[HSE06 ΔSCF on r²SCAN+rVV10 geometries] (101) face of alpha-cristobalite SiO2 with 2.4 O-bound trimethylsilyl groups and 2.4 OH groups per square nanometre, surface C atom (bonded to 3 H, and to F of the adsorbate; 0.9 Å below the adsorbate-free surface's top heavy atom) beside reacted F2 (split into F (on Si) and CH3F (with CH3 from the slab, with no bond to the surface)), adsorbate coverage of 0.61 per nm² (remark: its lab check passed, but had no case like this; one of several forms of this termination; other products may be lower): C 1s core-electron binding energy (CEBE) from the adsorbate-free substrate's vacuum level on a scale anchored to one measured line = 292.14 eV
[HSE06 ΔSCF on r²SCAN+rVV10 geometries] hydroxylated α-Al2O3(0001), with 15.3 bridging OH per nm², C atom (bonded to H, O and 2 C; one of 4 alike) of intact adsorbed Hf(OiPr)4, coverage 0.73 per nm² (remark: its lab check passed, but had no case like this): C 1s core-electron binding energy (CEBE) from the adsorbate-free substrate's vacuum level on a scale anchored to one measured line = 290.90 eV
[r²SCAN ΔSCF on r²SCAN+rVV10 geometries] (2×2)-O_hcp/Ru(0001) at θ_O = 0.25, C atom (bonded to 2 H, C and Ru) of intact adsorbed (2,4-dimethylpentadienyl)(ethylcyclopentadienyl)ruthenium, adsorbate coverage of 0.99 per nm² (remark: its lab check passed, but had no case like this): BE(C 1s) relative to the Fermi edge with single-line experimental calibration = 283.90 eV